Crystal  Space group  Case  Method  Remark  Result
Ru  P63/mmc  ordered alloy with Ni on 1 of 16 Ru sites, neutral Ru15Ni cell of symmetry P-6m2, in tension along [0001], other stresses relaxed  r²SCAN  run without spin, though a magnetic state lies lower at the highest stress  interatomic distance for the most elongated Ru–Ru neighbor pair under 10% tensile strain 2.882 Å; interatomic distance for the most elongated Ru–Ru neighbor pair under 10.8% tensile strain 2.932 Å; interatomic distance for the most elongated Ru–Ru neighbor pair under 12.5% tensile strain 3.019 Å; interatomic distance for the most elongated Ru–Ru neighbor pair under 15% tensile strain 3.112 Å
h-boron nitride  P6₃/mmc  C at the B position, total magnetization (μB): 0 for q = +1, 1 for q = 0  HISS  such values missed their lab check  ΔE_rel at q = +1, initial geometry q = 0 0.75 eV; Huang–Rhys factor in charge state +1, starting from the geometry of charge state 0 6.7; effective harmonic phonon energy of the q = +1 potential energy curve in the +1/0 configuration coordinate diagram 103 meV; ΔE_rel at q = 0, initial geometry q = +1 0.51 eV; Huang–Rhys factor in charge state 0, starting from the geometry of charge state +1 5.2; effective harmonic phonon energy of the q = 0 potential energy curve in the +1/0 configuration coordinate diagram 86 meV